First-principles data

| Formula | Symmetry | Case | Method | Remark | Result |
|---|---|---|---|---|---|
| uncovered (10-10) surface of hexagonal wurtzite-type ZnO | - | ordered monolayer of the amine C10H6F17N (R-NH2 → RNH2*, R = 1H,1H,2H,2H-perfluorodecyl), 1.99 × 10¹⁴ molecules/cm², 1 per cell | rev-vdW-DF2 | - | gauche defect count of the molecular tails 0 per cell; avg. no. of bonds to substrate 1 per molecule; length of the bond between the molecule's nitrogen atom and the surface zinc atom 2.07 Å |
| amorphous SiO2 with 4.1 OH per nm² | - | reaction (O)2Si(OEt)2* + H2O → (O)2Si(OH)(OEt)* + EtOH (co-reactant's ligand exchange; following O-H* + Si(OEt)4 → O-Si(OEt)3* + EtOH and then O-H* + O-Si(OEt)3* → (O)2Si(OEt)2* + EtOH; the grafted Si is bonded to two O of the surface), 1.45 nm² cell | transition-state theory on HSE06-D3(BJ)//r2SCAN+rVV10 with a ωB97M-V cluster correction | r2SCAN+rVV10 missed its lab check on barriers; one patch of a glass that a learned potential made | common logarithm of the rate coefficient in s⁻¹ for reaction from the adsorbed state at T = 300 °C -0.7; common logarithm of the rate coefficient in s⁻¹ for reaction from the adsorbed state at T = 400 °C 0.9 |
| transition state of the gas-phase abstraction Zr(N(CH3)2)4 + H → Zr(CH3NCH2)(N(CH3)2)3 + H2 | - | via the spin-doublet route | ωB97X-D3(BJ) | - | interatomic distance R(C-H) of the cleaving bond 1.25 Å; Mayer bond order (MBO) of the C–H bond being broken 0.64; forming-bond distance r(H–H) 1.09 Å; MBO of the forming H–H bond 0.32 |
| initially clean m-ZrO2(-111) with an adsorbed HBr density of 10.5 × 10¹⁴ cm⁻² | - | simulation cell with a 1.33 nm² cross-section parallel to the surface | r2SCAN+rVV10 | a rebuilt layer, which a real surface needn't reach | avg. Bader partial charge, surface Zr carrying 1 added Br, after modification 2.63 e |
| anatase TiO2 co-doped with 1 Zn on Ti and 2 F on O sites per 16 formula units | - | lowest-energy arrangement identified, zero stress, space group P-4m2 | PBEsol | not checked against measurements | lowest non-acoustic phonon frequency at the gamma point (48-atom cell, LO-TO splitting omitted) 68 cm⁻¹; highest zone-centre optical phonon frequency in the 48-atom cell without LO-TO splitting 868 cm⁻¹ |
| c-boron nitride | - | substitutional copper on the boron site, charge +1, spin 3/2, about Td symmetry, nucleus: Cu with 4 N at 1.80 Å, part of the defect and with the most spin | HSE06 | - | net unpaired spin inside the atomic Voronoi polyhedron 0.843 electrons; s-orbital spin population in the atom's PAW sphere -0.018 electrons; p-projected spin magnetization within the atom's PAW sphere 0.121 electrons; integrated d spin density inside the atomic PAW sphere 0.687 electrons |
| clean Ru(0001) | - | band of the skeletal bend at Ru bonded to C and 9 Ru (mixed with the skeletal bend at CH2 bonded to C and three Ru; antisymmetric Ru-C stretch of CH2 bonded to C and three Ru; one mode per cell) at the reacting site before the step Et* → CH2=CH2* + H* (earlier: Et is adsorbed alone), cell covering 1.0 square nanometres | r2SCAN+rVV10 | not checked against measurements | infrared intensity per cell for polarization perpendicular to the surface 0.0 km/mol |
| wurtzite AlN | P63mc | Fe on Al's site, charge -1, spin 2, about Cs symmetry, nucleus: Al with 4 N at 1.84 to 1.91 Å, 3.13 Å from the atom with the most spin, mean of 2 alike | DD-PBE0 on HSE06 geometries | - | ²⁷Al quadrupolar coupling constant -4.67 MHz; net unpaired spin inside the atomic Voronoi polyhedron 0.007 electrons |